First-principles data

Calculations on rhombohedral PbCdLi2Br6 (space group R3, rhombohedral) with PBEsol (remark: without LO-TO splitting) yield a highest zone-center phonon of 240 cm-1.
Calculations on CaMg2Cd3 (space group P4/mmm) with HSE06 (remark: without LO-TO splitting) yield a highest zone-center phonon of 194 cm-1.
With PBEsol, we obtain for monoclinic Bi3AgO6 (space group P2/m, monoclinic) (remark: without LO-TO splitting) a highest zone-center phonon of 572 cm-1.
Calculations on orthorhombic Ni2Sc2Ge (space group Immm, orthorhombic) (+3% (010) biaxial strain, out-of-plane dimension fixed) with r2SCAN (remark: without LO-TO splitting) yield a highest zone-center phonon of 248 cm-1.
With EAM (force field), we obtain for ZrNiCuAl (space group F-43m) (+1.5% biaxial strain in the (001) plane, other dimensions held) (remark: without LO-TO splitting) a highest zone-center phonon of 231 cm-1.
Calculations on tetragonal IrW2Ta2 (space group I4/mmm, tetragonal) with r2SCAN (remark: without LO-TO splitting) yield a highest zone-center phonon of 196 cm-1.
With r2SCAN, we obtain for PdTe2 (space group Pnnm) (on the lattice of NiTe2) (remark: without LO-TO splitting) a highest zone-center phonon of 191 cm-1.
With Stillinger-Weber (force field), we obtain for orthorhombic HgZn2STe2 (space group Imm2, orthorhombic) (remark: without LO-TO splitting) a highest zone-center phonon of 410 cm-1.
With HSE06, we obtain for rhombohedral Mo4Nb (space group R-3m, rhombohedral) (remark: without LO-TO splitting) a highest zone-center phonon of 253 cm-1.
With PBEsol, we obtain for tetragonal CuMoTiHf (space group P4mm, tetragonal) (remark: without LO-TO splitting) a highest zone-center phonon of 277 cm-1.
With HSE06, we obtain for hexagonal Nb3Ta4 (space group P6/mmm, hexagonal) (-3.6% (0001) biaxial strain, out-of-plane dimension fixed) (remark: without LO-TO splitting) a highest zone-center phonon of 362 cm-1.
With r2SCAN, we obtain for trigonal ScCsS2O8 (space group P-3m1, trigonal) (lattice fixed to that of RbScS2O8) (remark: without LO-TO splitting) a highest zone-center phonon of 1306 cm-1.
With HSE06, we obtain for rhombohedral ZnAuNiSr (space group R3m, rhombohedral) (remark: without LO-TO splitting) a highest zone-center phonon of 201 cm-1.
With r2SCAN, we obtain for monoclinic Li3PTeSe3 (space group Cm, monoclinic) (remark: without LO-TO splitting) a highest zone-center phonon of 426 cm-1.
With PBEsol, we obtain for epsilon-InNi (space group P6/mmm, hexagonal) (remark: without LO-TO splitting) a highest zone-center phonon of 248 cm-1.
Calculations on TiIrRhIn (space group I-4m2) with HSE12 (remark: without LO-TO splitting) yield a highest zone-center phonon of 251 cm-1.